Formula & Space group & System & Functional & Remark & Energy relative to the C2/m order with 33% unlike pairs [meV/atom] \\
\hline
Sc$_{3}$In$_{2}$Al$_{3}$N$_{8}$ & Cm, No. 8 & Cm site ordering, fraction of unlike pairs = 67% & GGA-PBE & doubtful: it includes the strain energy of another functional's geometry & 39.69 \\
HfZrS$_{4}$ & C2/m, No. 12 & C2/m site ordering, fraction of unlike pairs = 67% & HSE06 & doubtful: it includes the strain energy of another functional's geometry & 0.296 \\